DFT results

compound; symmetry; case; theory; remark; log₁₀ c_eq (dissolved N atoms per host atom, T = 100 °C); log₁₀ c_eq (dissolved N atoms per host atom, T = 400 °C); log₁₀ c_eq (dissolved N atoms per host atom, T = 800 °C)
Zr; P63/mmc; point defect N_i, N2 partial pressure of 1 bar, provided no compound precipitates; PBEsol on rescaled r2SCAN geometries; "the same calculation in r2SCAN missed its lab check on heats of solution; beyond the dilute limit, so only a formal value"; 50.3; 25.9; 14.7